Simulation summary

1. minium (Pb3O4), Se dopant on an O site (site 2 of 2), 1/16 substitution: HSE06 (remark: doubtful: it includes the strain energy of another functional's geometry) substitutional energy 2.09 eV
2. 1T-HfTe2 (space group P-3m1), Na dopant on a Hf site, 1/9 substitution: r2SCAN (remark: doubtful: it includes the strain energy of another functional's geometry) substitutional energy 2.70 eV
3. Ti5Se4 (space group I4/m), Cr dopant on a Ti site (7-fold site), 1/15 substitution: PET-OMat-S (machine-learned potential) substitutional energy 1.62 eV
4. Ga8Te4SeS3 (space group Pm), Br dopant on a Te site (site 4 of 4), 1/8 substitution: rVV10 substitutional energy -0.10 eV
5. kesterite Cu2ZnGeS4, Sn dopant on a Zn site, 1/5 substitution: HSE06 (remark: doubtful: it includes the strain energy of another functional's geometry) substitutional energy 2.58 eV
6. BeHgS2 (space group P-4m2), Al dopant on a Hg site, 1/8 substitution: SOGGA substitutional energy -0.59 eV
7. Fe6AlSi (space group P4/mmm), Ge substituting for Si, 1 in 4: r2SCAN substitutional energy 0.56 eV
8. LaCu2BiO2Te2 (space group P4mm), Sn dopant on a Bi site, 1/4 substitution: OFR2 (remark: doubtful: it includes the strain energy of another functional's geometry) substitutional energy -0.27 eV
9. YTiNO2 (space group I212121), As dopant on a N site, 1/8 substitution: MS-B86bl (remark: doubtful: it includes the strain energy of another functional's geometry) substitutional energy 4.21 eV
10. Sc5GeS5 (space group C2/m), Cl dopant on a S site (site 2 of 3), 1/20 substitution: r2SCAN+SOC (remark: doubtful: it includes the strain energy of another functional's geometry) substitutional energy 0.64 eV
11. CaPd2PAs (space group I4mm), Si dopant on an As site, 1/9 substitution: SevenNet-l3i5 (machine-learned potential) substitutional energy -0.24 eV
12. SnGeTe2 (space group Cm), Sb substituting for Sn (site 3 of 4), 1 in 12: PBEsol substitutional energy 0.86 eV
13. CaF2 (space group Fm-3m), Co dopant on a Ca site, 1/8 substitution: HSE06 substitutional energy 5.13 eV
14. zinc-blende HgTe, Ge dopant on a Hg site, 1/16 substitution: PBEsol substitutional energy 0.94 eV
15. YAu2Al4Si (space group P4/nmm), In dopant on an Au site (5-fold site), 1/8 substitution: vdW-DF-cx (remark: doubtful: it includes the strain energy of another functional's geometry) substitutional energy 2.53 eV
16. Ti5Ni7 (space group P-3m1), Al dopant on a Ni site (12-fold site), 1/21 substitution: PBEsol substitutional energy -0.34 eV
17. MgTiF6 (space group R-3), Sb dopant on a Ti site, 1/4 substitution: r2SCAN+D3(BJ)-ATM (remark: doubtful: it includes the strain energy of another functional's geometry) substitutional energy 7.19 eV
18. Mg5GaSn (space group P4/mmm), Zn substituting for Ga, 1 in 8: r2SCAN substitutional energy 0.33 eV
19. skippenite (Bi2Se2Te), Br dopant on a Se site, 1/14 substitution: rVV10 (remark: doubtful) substitutional energy -0.45 eV
20. beta-HgS (space group F-43m), Ta substituting for Hg, 1 in 16: SevenNet-0 (machine-learned potential) substitutional energy -1.94 eV
21. Ta2WMoSe8 (space group P3m1), V substituting for Ta (site 2 of 2), 1 in 6: HSE06+D3(BJ) (remark: doubtful: it includes the strain energy of another functional's geometry) substitutional energy -0.49 eV
22. MgAg2GeS4 (space group Pmn21), Si dopant on a Ge site, 1/4 substitution: LDA (remark: doubtful: it includes the strain energy of another functional's geometry) substitutional energy -1.03 eV
23. Ag2AsS3 (space group Cm), Cl dopant on a S site (next to 2 Ag and 2 As), 1/15 substitution: vdW-DF-cx (remark: doubtful: it includes the strain energy of another functional's geometry) substitutional energy -0.68 eV
24. SrCu7O12 (space group Im-3), F dopant on an O site, 1/24 substitution: PBEsol substitutional energy -1.73 eV